DFT results

Formula  Space group  Method  Result
tetragonal LaY₂Sb₂  P4/mbm  r²SCAN+rVV10  Y–Sb nearest-neighbor distance 3.16 Å; La–Sb nearest-neighbor distance 3.24 Å
rhombohedral SrPd₄Ga₂Al  R3̄m  r²SCAN  Pd–Al nearest-neighbor distance 2.42 Å; Pd–Ga nearest-neighbor distance 2.53 Å; Sr–Pd nearest-neighbor distance 3.24 Å
monoclinic Li₂TiSe₃  C2/m  r²SCAN  Ti–Se nearest-neighbor distance 2.56 Å; Li–Se nearest-neighbor distance 2.64 Å
monoclinic La₈CoNi₂  C2/m  r²SCAN  La–Co nearest-neighbor distance 2.61 Å; La–Ni nearest-neighbor distance 2.83 Å
rhombohedral RbLi₂PuBr₆  R3  r²SCAN+rVV10  Li–Br nearest-neighbor distance 2.68 Å; Pu–Br nearest-neighbor distance 2.88 Å; Rb–Br nearest-neighbor distance 3.26 Å
tetragonal SrCa₂BiN  P4/mmm  r²SCAN+rVV10  Ca–N nearest-neighbor distance 2.45 Å; Sr–N nearest-neighbor distance 2.58 Å; Sr–Bi nearest-neighbor distance 3.47 Å
orthorhombic PrNi₁₂B₆  Cmc2₁  r²SCAN  Ni–B nearest-neighbor distance 1.99 Å; Pr–B nearest-neighbor distance 3.04 Å
orthorhombic C₁₀H₇ClO  Pna2₁  r²SCAN+rVV10  H–O nearest-neighbor distance 0.99 Å; C–H nearest-neighbor distance 1.08 Å; shortest C–C bond length 1.37 Å; C–O nearest-neighbor distance 1.37 Å; C–Cl nearest-neighbor distance 1.74 Å
triclinic KPH₂Cl₈  P1̄  r²SCAN+rVV10  H–Cl nearest-neighbor distance 1.30 Å; P–Cl nearest-neighbor distance 2.14 Å; K–Cl nearest-neighbor distance 3.34 Å
Rb2CaPbCl6  P21/c  r²SCAN+rVV10  Ca–Cl nearest-neighbor distance 2.70 Å; Pb–Cl nearest-neighbor distance 2.86 Å; Rb–Cl nearest-neighbor distance 3.25 Å
K2Na3AuO4  C2/m  r²SCAN  Au–O nearest-neighbor distance 2.04 Å; Na–O nearest-neighbor distance 2.29 Å; K–O nearest-neighbor distance 2.62 Å
triclinic C₁₄H₉CuN₆S  P1̄  r²SCAN+rVV10  C–H nearest-neighbor distance 1.08 Å; C–N nearest-neighbor distance 1.17 Å; shortest C–C bond length 1.38 Å; C–S nearest-neighbor distance 1.64 Å; Cu–N nearest-neighbor distance 1.90 Å
monoclinic MnVO₄  Pc  r²SCAN+U  V–O nearest-neighbor distance 1.72 Å; Mn–O nearest-neighbor distance 1.89 Å
orthorhombic CaRhIn₂  Cmcm  r²SCAN  Rh–In nearest-neighbor distance 2.76 Å; Ca–Rh nearest-neighbor distance 2.90 Å
orthorhombic FeNi₂  Cmcm  r²SCAN  Fe–Ni nearest-neighbor distance 2.43 Å; shortest Ni–Ni bond length 2.44 Å
monoclinic Rb₂PaPu₂S₆  C2/m  r²SCAN+rVV10  Pa–S nearest-neighbor distance 2.73 Å; Pu–S nearest-neighbor distance 2.80 Å; Rb–S nearest-neighbor distance 3.35 Å
C14H10O2  P-1  r²SCAN+rVV10  C–H nearest-neighbor distance 1.08 Å; C–O nearest-neighbor distance 1.23 Å; shortest C–C bond length 1.38 Å
CuAu4Si  P4/mmm  r²SCAN  Au–Si nearest-neighbor distance 2.57 Å; Cu–Au nearest-neighbor distance 2.59 Å
rhombohedral CsMg₂In₂Cl₇  R32  r²SCAN+rVV10  Mg–Cl nearest-neighbor distance 2.32 Å; In–Cl nearest-neighbor distance 2.82 Å; Cs–Cl nearest-neighbor distance 3.44 Å
orthorhombic NbV₂Ir  Ama2  r²SCAN  Nb–V nearest-neighbor distance 2.44 Å; shortest V–V bond length 2.45 Å; V–Ir nearest-neighbor distance 2.69 Å
Li2CuF4  P4122  r²SCAN  Li–F nearest-neighbor distance 1.89 Å; Cu–F nearest-neighbor distance 1.91 Å
triclinic ZnV₂O₆  P1̄  r²SCAN  V–O nearest-neighbor distance 1.60 Å; Zn–O nearest-neighbor distance 2.01 Å
cubic Nb₆PtAg  Pm3̄  r²SCAN  shortest Nb–Nb bond length 2.55 Å; Nb–Pt nearest-neighbor distance 2.89 Å; Nb–Ag nearest-neighbor distance 2.92 Å
trigonal Hf₃ZrC₂Sb₂  P3m1  r²SCAN  Hf–C nearest-neighbor distance 2.29 Å; Zr–C nearest-neighbor distance 2.35 Å; Hf–Sb nearest-neighbor distance 2.98 Å
monoclinic Na₃ErSc₂Se₆  C2/m  r²SCAN  Sc–Se nearest-neighbor distance 2.73 Å; Er–Se nearest-neighbor distance 2.82 Å; Na–Se nearest-neighbor distance 2.94 Å
orthorhombic YRh₂B₂  Fddd  r²SCAN  Rh–B nearest-neighbor distance 2.03 Å; Y–B nearest-neighbor distance 2.88 Å
orthorhombic CeCoFe₂O₆  Pnn2  r²SCAN+U  Fe–O nearest-neighbor distance 1.93 Å; Co–O nearest-neighbor distance 2.01 Å; Ce–O nearest-neighbor distance 2.17 Å
monoclinic Fr₂TaF₇  C2/c  r²SCAN  Ta–F nearest-neighbor distance 1.95 Å; Fr–F nearest-neighbor distance 2.98 Å
Ba3Pt2Sb3  Cmcm  r²SCAN+rVV10  Pt–Sb nearest-neighbor distance 2.68 Å; Ba–Pt nearest-neighbor distance 3.33 Å; Ba–Sb nearest-neighbor distance 3.42 Å
monoclinic PbBiBr₅  P2₁/m  r²SCAN+rVV10  Bi–Br nearest-neighbor distance 2.88 Å; Pb–Br nearest-neighbor distance 3.00 Å
NaCl-type LuTe  -  r²SCAN+rVV10  Lu–Te nearest-neighbor distance 3.00 Å
tetragonal Ca₂Pt₃AuSn₄  P4̄m2  r²SCAN  Pt–Sn nearest-neighbor distance 2.60 Å; Au–Sn nearest-neighbor distance 2.70 Å; Ca–Sn nearest-neighbor distance 3.47 Å